First-principles data

## tetragonal TlAgI$_2$ in I4/mcm, tetragonal
r2SCAN+rVV10 results
remark: without LO-TO splitting
ω$_{max}$(Γ): 133 1/cm

## orthorhombic IrF$_4$ in Fdd2, orthorhombic, 600 K
r²SCAN results
upper cut-off frequency enclosing 50% of the integrated spectral thermal conductivity κ(ω) for 100 nm grains: 43 1/cm
upper cut-off frequency enclosing 90% of the integrated spectral thermal conductivity κ(ω) for 100 nm grains: 112 1/cm